Crystal & Space group & Theory & Upper limit of the phonon spectrum [cm^-1] & Maximum longitudinal phonon frequency at the Gamma point [cm^-1] & Phonon band centre [cm^-1] & First-moment Debye temperature [K] & Largest phonon DOS gap [cm^-1] & ZPVE [meV/atom] \\
\hline
Sc$_{3}$AlO$_{6}$ & #36 & r²SCAN & 848 & 848 & 405 & 777 & 17 & 75.3 \\